Within PET-OMat-S (machine-learned potential), FeCoPtNi (Pmmm) (+1.5% uniaxial strain along [010]) is found to have an energy relative to the unstrained structure of 1.246 meV/atom and a uniaxial stress (tension positive) of 2.149 GPa.

monoclinic Co3FeTi12 (C2/m, No. 12) (biaxially strained by -1% in the (001) plane) was studied in PET-OMat-S (machine-learned potential), where its energy relative to the unstrained structure equals 1.956 meV/atom and its mean in-plane stress (negative in compression) equals -2.079 GPa.

LaAuCuGa2 (P4/nmm) (+1% biaxial strain in the (001) plane) was studied in r2SCAN (remark: doubtful), where its energy relative to the unstrained structure equals 1.760 meV/atom.

Within HSE06, tetragonal Al2Ru (I4/mmm, No. 139) (+1.5% (100) biaxial strain, out-of-plane dimension fixed) is found to have an energy relative to the unstrained structure of 7.684 meV/atom and a mean in-plane stress (negative in compression) of 6.126 GPa.